First-principles data

B2GP-PLYP-D3(BJ)//ωB97X-D3(BJ) run on the gas-phase dissociative ionization e⁻ + Nb(O)H3 → Nb(O)H2⁺ (rearranged) + H + 2 e⁻ (remark: not checked against measurements; a ground state's spin is unsure) finished: thermochemical threshold Eth(0 K) = 10.69 eV
r²SCAN+rVV10 run on amorphous SiO₂ with a surface OH density of 4.1 nm⁻², etch step (*O)SiF3 + HCOOH(g) → *OH + SiF3(OCHO)(g) (HCOOH breaking the last Si-O back bond; once the site has reacted with 2 HF), Si site with initial Si-F bond lengths of 1.56, 1.57 and 1.57 Å and Si-O of 1.60 Å, cleavage of the 1.60 Å bond, 1.45 nm² surface cell (remark: one patch of a glass that a learned potential made; one site of one small amorphous model; the surface is metastable, as it has a lower form) finished: zero-point energy term in the adsorption energy of the pre-reaction complex = 0.04 eV, zero-point energy correction to the reaction energy from separated reactants to separated products = -0.01 eV
hybrid DFT (HSE06) run on 4H-SiC, V_C–As_Si center, polytype: 4H, defect charge: +2, total spin: 1/2, sites: hexagonal C and hexagonal Si, approx. defect point group: C3v finished: combined contribution of all arsenic atoms to the net spin magnetisation = 0.23 electrons, combined contribution of all carbon atoms to the net spin magnetisation = 0.31 electrons, combined contribution of all silicon atoms to the net spin magnetisation = 0.46 electrons
r²SCAN on r²SCAN+rVV10 geometries run on amorphous SiOCN with 11% H (modelled as Si40O40N18C10H14), reaction Si-N + NH3 → Si-NH2 + H-N of one molecule with one Si-N bond, at one 1.8 Å bond picked for a low transition state, with the attacked Si bonded to 1 O, 2 N and 1 C, and the leaving N to 3 Si at angles of 111° and 131° to the bond (remark: the same calculation in r2SCAN+rVV10 missed its lab check on reaction energies; the glass is a bond-switching model) finished: reaction energy ΔE referenced to the isolated molecule and the bare glass, negative if favorable = -0.39 eV
HSE06 on r²SCAN geometries run on InGaZnO₄ (amorphous, quench rate = 3 K/ps), O atom (bonded to 3 Ga; 2.52 Å from the defect) at an O vacancy holding one H (charge +1; as H on metal; the missing O was bonded to 2 Ga and 1 Zn; nearest metals Ga at 1.8 Å, Ga at 2.0 Å, Zn at 2.7 Å, Zn at 2.9 Å and Zn at 3.2 Å) (remark: such values missed their lab check; a learned potential made the glass) finished: C_Q (e²qQ/h) of ¹⁷O = 5.18 MHz
PBEsol at r²SCAN's lattice run on diamond cubic Si, Liᵢ–B_Si center, charge 0, C3v symmetry, local vibrational mode: the 2nd highest of 2, 2-fold degenerate finished: harmonic mode frequency ω (64-site supercell, Brillouin zone sampled at one point) = 580 1/cm
optB88-vdW//rev-vdW-DF2 run on the reaction CH3C(O)CHC(CH2)O* → CH3C(O)CHC(CH)O* + H* on Si-terminated CoSi2(111) (remark: not checked against measurements) finished: energy of reaction with all species adsorbed separately = 0.07 eV
r²SCAN+rVV10//rev-vdW-DF2 run on adsorbed SiClI₃ on the Si-terminated (011) facet of PtSi (axes chosen so that b < a < c) (remark: the same calculation in rev-vdW-DF2 missed its lab check on binding energies; a pose with a barely broken bond is lower; some starts fell apart, so it may be short-lived) finished: G_ads (harmonic), 10 Pa, 200 °C = 0.59 eV, G_ads (harmonic), 10 Pa, 300 °C = 0.86 eV, G_ads (harmonic), 10 Pa, 400 °C = 1.12 eV
r²SCAN with HSE06 band edges + a hydrogenic model with r²SCAN's band mass run on wurtzite InN in P63mc, interstitial Mg (remark: an unsure finite-size correction; a lower state may be missing; this method missed its lab check) finished: ε(2+/1+) − Ev = 0.66 eV, Ec − ε(2+/1+) = 0.02 eV, ε(1+/0) − Ev = 0.67 eV, Ec − ε(1+/0) = 0.01 eV
r²SCAN on r²SCAN+rVV10 geometries run on GeO₂ in non-crystalline form, reaction Ge-O + H2O → Ge-OH + H-O of one molecule with one Ge-O bond, for the bond with the lowest-lying transition state identified (remark: barely checked against measurements; a learned potential made the glass; probably about 0.2 eV too low, to judge by coupled cluster on molecules) finished: Ea (from the molecule's lowest state next to the bond) = 0.54 eV
r²SCAN+rVV10 run on 180° DW on (10-10) in wurtzite-type Al₀.₅₀₀Mg₀.₂₅₀Hf₀.₂₅₀N, IDB* (zigzag) domain wall, one random supercell of 216 sites, no configurational averaging finished: single-domain lattice parameter a = 3.316 angstrom, c-axis lattice parameter (single domain) = 5.001 angstrom
DD-r²SCAN run on diamond-cubic Ge in Fd-3m, No. 227, Ti_Ge center, total magnetic moment 0 μB for q = 0 and 1 μB for q = -1 (remark: such values missed their lab check) finished: Eem^vert (e⁻ capture, initial q = 0) = 0.25 eV, vertical photoionization energy for electron emission from charge state -1 = 0.31 eV, vertical emission energy for radiative hole capture at charge state -1 = 0.40 eV, vertical optical ionization energy, hole to the valence band, initial charge state 0 = 0.46 eV
HSE06-D3(BJ)//r²SCAN+rVV10 run on α-AlF₃ (01-12) surface with one additional AlF₃ unit on it, reaction AlCl* + F* + HCl(g) → AlCl2* + HF(g) at the added Al atom (originally bonded to 5 F), 1.92 nm² supercell (remark: not checked against measurements; a state may be metastable) finished: energy of reaction for ligand uptake = 0.37 eV
PBEsol ΔSCF on r²SCAN+rVV10 geometries run on bare (111)-oriented rhodium surface, C atom (in C6H18HfN3; bonded to 3 H and N; C-N 1.47 Å; one of 5 alike) of the adsorbed product of the step Hf(NMe2)4 → Hf(NMe2)3* + NMe2*, adsorbed at an areal density of 1.01/nm² (remark: its lab check passed, but had no case like this; the product may have lower forms) finished: C 1s core-electron binding energy (CEBE) from EF on a scale anchored to one measured line = 285.24 eV
transition-state theory on rev-vdW-DF2//r²SCAN+rVV10 run on bare GaN(10-10), etch step *NH + HF(g) → F (on 1 Ga) + *NH-H (HF splitting its H-F bond; once the site has reacted with 1 HF), 0.99 nm² cell (remark: not checked against measurements; a higher saddle may lie on the way) finished: log₁₀ of the barrier-crossing rate (s⁻¹ per free site) from the gas phase at 250 °C and 1 Torr = 4.2, log₁₀ of the barrier-crossing rate (s⁻¹ per free site) from the gas phase at 600 °C and 1 Torr = 3.6, log10 k (k in s⁻¹, reaction from the adsorbed state, 25 °C) = -2.1, log10 k (k in s⁻¹, reaction from the adsorbed state, 250 °C) = 4.4, log10 k (k in s⁻¹, reaction from the adsorbed state, 600 °C) = 7.9
DFT (r2SCAN) run on Mo-substituted orthorhombic Pca2_1 HfO₂ (Mo on 12.5% of cation sites) compensated by vacancies on 6.25% of cation sites, 0 GPa, one Hf₂₆Mo₄O₆₄ quasirandom supercell, spatially uniform +P to −P switching, tetragonal pathway (remark: not checked against measurements; the tetragonal structure is distorted) finished: polarization reversal barrier = 79.2 meV per formula unit, energy of the polarization-reversed state with respect to the starting state, for a fixed dopant arrangement = 43.2 meV per formula unit, switched charge density along c divided by two (Ps) = 37.2 μC cm⁻²
ωB97M-V//r²SCAN+rVV10 run on (3-aminopropyl)triethoxysilane adsorbed on bare α-MoO3(010), molecular adsorption, coverage 0.77 nm⁻² (remark: not checked against measurements) finished: binding energy to the surface (negative if bound) = -0.73 eV
r²SCAN+rVV10 run on Ti-substituted Hf₀.₅Zr₀.₅O₂ (monoclinic, P21/c) with a Ti cation fraction of 6.25%, epitaxial constraint: polar phase (111), biaxial strain -1%, orientation of lowest energy for this phase, 1 SQS, Hf₁₅Zr₁₅Ti₂O₆₄ (remark: the monoclinic phase is strongly distorted) finished: Z*(Ti), mean = 5.27 e, Z*(Hf), mean = 5.24 e, Z*(Zr), mean = 5.33 e, Z*(O), mean = -2.64 e
RPBE ΔSCF on r²SCAN+rVV10 geometries run on gaseous antimony triiodide (SbI3), Sb atom (bonded to 3 I), isolated molecule (remark: its lab check passed, but lacked some of these elements; its calibration, in a metal, may not carry over) finished: Sb 3d5/2 core-electron binding energy (CEBE) relative to vacuum after calibration to a single measured line = 536.40 eV
rev-vdW-DF2//r²SCAN+rVV10 run on SnI₄ on hydroxylated α-Al₂O₃(0001) with 15.3 bridging OH per nm², molecular adsorption, coverage 0.73 nm⁻² (remark: not checked against measurements) finished: binding energy to the surface (negative if bound) = -0.63 eV
DFT (PBEsol) run on (Sc, Ta) co-doped monoclinic Hf₀.₅Zr₀.₅O₂ (P21/c) with 6.25% Sc and 6.25% Ta on the cation sites, no applied stress, one SQS realization with cell contents Hf₁₄Zr₁₄Sc₂Ta₂O₆₄ (remark: not checked against measurements) finished: calculated band gap (counting any defect levels) = 3.51 eV
RPBE run on fluorite-type NiSi₂, Ga_Ni center (remark: not checked against measurements) finished: V_rel = 15.2 Å^3, rate of change of formation energy with (001) in-plane biaxial tensile strain = -76 meV/%, strain derivative of the defect formation energy under uniaxial tension along [100] = -22 meV/%
r²SCAN+rVV10 run on NO adsorbed on the bare (111) facet of Ir, molecular adsorption, coverage 0.98 nm⁻² (remark: this method missed its lab check) finished: binding energy to the surface (negative if bound) = -2.14 eV
r²SCAN + Kubo-Greenwood on PBEsol geometries run on TaN in Fm-3m, randomly placed Si atoms on Ta sites, 12.0 per 100 lattice sites, or 24% of the Ta sites, atoms at rest, averaged over directions (remark: not checked against measurements; the perfect host distorts too; part may come from the host's own distortion; many defects may have changed form on relaxing) finished: residual resistivity ρ0 = 233 uOhm cm, concentration-normalised residual resistivity of the defects = 19 μΩ cm per % of sites
transition-state theory on PBEsol run on single Ta atom adsorbed at an A-type, square-microfaceted step of Ru(0001) (remark: the same calculation in r2SCAN+rVV10 missed its lab check on barriers) finished: step-edge diffusion hop rate per path along the lower side of the step at 25 °C = 0.00012 s⁻¹, step-edge diffusion hop rate per path along the lower side of the step at 100 °C = 0.23 s⁻¹, step-edge diffusion hop rate per path along the lower side of the step at 250 °C = 1300 s⁻¹, step-edge diffusion hop rate per path along the lower side of the step at 400 °C = 160000 s⁻¹
RPBE run on the Σ59 (3 3 10)[1-10] symmetric tilt grain boundary in bcc W (remark: not checked against measurements) finished: separation work = 4.59 J/m^2
DFT (r2SCAN) run on MoSi₂ in I4/mmm, No. 139, Sb_Si center (remark: not checked against measurements) finished: ΔEf relative to the most stable Sb site (Mo-rich limit set by E_f = 0 for a native defect) = 0.00 eV, ΔEf relative to the most stable Sb site (Si-rich limit set by E_f = 0 for a native defect) = 0.00 eV, formation energy relative to the most stable Sb site, at the midpoint of the chemical potential range = 0.00 eV
r²SCAN with spin–orbit coupling run on Ta3Be2 in P4/mbm (remark: not checked against measurements; the phonons aren't converged) finished: λe-ph = 0.632, λtr (∥ a) = 0.643, c-axis transport electron–phonon coupling constant = 0.708, ωln (log-averaged phonon frequency) = 15.9 meV
rev-vdW-DF2 with HSE06 band edges run on h-BN in P63/mmc, Mo on B's site, with the pure elements as reservoirs (remark: not converged with the cell's size; not checked against measurements) finished: formation energy (EF = Eg/2) = 7.13 eV, equilibrium charge state for a mid-gap Fermi level = 1 e
transition-state theory on CCSD(T)//PBE0-D3(BJ) run on the gas-phase reaction ZnH2 + HF → ZnHF + H2 (remark: not checked against measurements; the barrier from the reactants' complex may be much higher) finished: log10 of the effective first-order rate constant in s⁻¹ for 100 Pa of coreactant at 200 °C = 0.7, log10 of the effective first-order rate constant in s⁻¹ for 100 Pa of coreactant at 300 °C = 1.3, log10 of the effective first-order rate constant in s⁻¹ for 100 Pa of coreactant at 400 °C = 1.8
DD-PBE0 on HSE06 geometries run on baddeleyite (ZrO₂), Si_Zr center, charge +1, spin 1/2, about C1 symmetry, nucleus: Zr with 7 O at 2.08 to 2.19 Å, 2.08 Å from the atom with the most spin (remark: the isotropic part lacks core polarization) finished: anisotropic component (A∥ − A_iso)/2 of the ⁹¹Zr hyperfine tensor = 0.43 MHz
DFT (r2SCAN) run on 3C-SiC:P (F-43m, 0.926% of Si sites, [P] = 4.5×10²⁰ cm⁻³), periodic charge-neutral doping, pristine r2SCAN lattice constants, SOC not included (remark: not checked against measurements) finished: zone-folding-corrected Fermi velocity ratio vF(doped)/vF(undoped band) = 1, band-unfolding weight on the Fermi surface = 98 %, phosphorus admixture in the band at the Fermi energy = 1.9 %, band weight on replaced host atom (undoped, at FS) = 0.6 %